First-principles data

In₂Zn₂Au₄Ca₃ (P-3m1) by DFT (r2SCAN) => density of states within about 0.4 eV of the Fermi level 0.455 states/eV per atom